Computed values

The mean line of the regular N atoms inside the electrode in a stack of monoclinic HfO2(010) between TiN(001) electrodes with 3.7 more O per nm² was studied in PBEsol on r2SCAN geometries (remark: one small model of the interface), where its standard deviation over atoms of the initial-state N 1s shift equals 0.01 eV.